Crystal & System & Functional & Remark & Result \\
\hline
Al_Ga with added H near the a-Al$_2$O$_3$/a-InGaZnO$_4$ interface & 6.3 Å from interface 1 on the amorphous InGaZnO$_4$ side & r²SCAN & one site in one model; this method missed its lab check & O–H interatomic distance, q = +1 0.988 Å; harmonic O-H stretching-mode wavenumber (q = +1) 3279 cm⁻¹; anharmonic O-H stretch LVM frequency, charge state +1 2966 cm⁻¹; harmonic O-D stretching-mode wavenumber in the +1 charge state 2387 cm⁻¹; anharmonic stretch wavenumber of the O-D bond, charge +1 2223 cm⁻¹ \\
O vacancy with added H and OH near the interface of amorphous SiO2 on amorphous InGaZnO4 (model 2) & 5.7 Å from interface 1 on the amorphous SiO$_2$ side & r²SCAN & one site in one model; this method missed its lab check & O–H interatomic distance, q = 0 0.962 Å; harmonic O-H stretching-mode wavenumber (q = 0) 3816 cm⁻¹; anharmonic O-H stretch LVM frequency, charge state 0 3647 cm⁻¹; harmonic O-D stretching-mode wavenumber in the 0 charge state 2778 cm⁻¹; anharmonic stretch wavenumber of the O-D bond, charge 0 2688 cm⁻¹ \\